Computed values

| Formula | Space group | Functional | Formation energy from the elements [eV atom⁻¹] |
|---|---|---|---|
| Cu7Ag | Fm-3m | r²SCAN-L | 0.07 |
| Nb2Ru | I4/mmm | PBEsol | -0.17 |